Calculated properties

monoclinic HgBe4Se5 (mercury beryllium selenide) [No. 9] was studied in r2SCAN+rVV10, where its volume per atom equals 19.0 Å^3/atom.
Within r2SCAN+U, monoclinic CuAlCrO4 (copper aluminum chromium oxide) [No. 15] is found to have a compression modulus of 195 GPa.
Cu4WSe5 [P-421m] was studied in r2SCAN+rVV10, where its formation enthalpy equals -0.26 eV/atom.
Within r2SCAN+rVV10, Y2MgTe4 [P-1] (no spin) is found to have a theoretical density of 5.22 g cm⁻³ and a cohesive energy (E_coh) of 4.39 eV/atom.
tetragonal LiCa2NiN2 (lithium calcium nickel nitride) [No. 136] (double counting: fixed, bands: pbesol, kelvin: 600) was studied in PBEsol+DMFT at 600 K with a fixed double counting, where its DMFT magnetic-ion character of the band-edge states (lesser of the two edge values, 0 if there is no gap or a broad band defines it) equals 48 %.
LiMnP [R-3m] was studied in r2SCAN, where its energy lowering from the most stable collinear to a spiral spin structure equals 3.2 meV per magnetic atom, its spin-spiral rotation angle per unit length equals 339 ° per nm, its real-space periodicity of the spiral magnetic order equals 11 angstrom and its spin-spiral turn angle between the closest neighbors that turn, measured from collinear alignment equals 69 deg.
cubic Ca2MoO4 (calcium molybdenum oxide) [No. 227] (double counting: following, bands: pbesol, kelvin: 600) was studied in PBEsol+DMFT at 600 K, paramagnetic, where its DMFT band gap in the paramagnetic phase equals 1.3 eV, its largest long-lived local moment along one axis in paramagnetic DMFT equals 1.75 Bohr magnetons and its maximum root-mean-square z component of the instantaneous local moment in DMFT equals 2.10 Bohr magnetons.
Ru2CuSn [P3] was studied in r2SCAN, where its theoretical density equals 10.80 g cm⁻³, its E_compound − E_competing phases equals 92 meV atom⁻¹, its cohesive energy (E_coh) equals 4.91 eV/atom and its density of states at the Fermi level equals 0.43 per eV per atom.
Within r2SCAN, tetragonal YPaO4 (yttrium protactinium oxide) [No. 123] is found to have a calculated bandgap energy of 2.83 eV.
CuCoO(AsO4) [P-1] was studied in r2SCAN+U+rVV10, where its formation enthalpy equals -1.09 eV/atom.
The (10-11) facet of rhombohedral TaRe2C2 (tantalum rhenium carbide) [No. 166] was studied in r2SCAN, where its E_surf equals 3.08 J/m^2.
rhombohedral InVTe3 (indium vanadium telluride) [No. 166] was studied in HSE06+D3, where its magnetization M equals 0.00 μ_B/atom.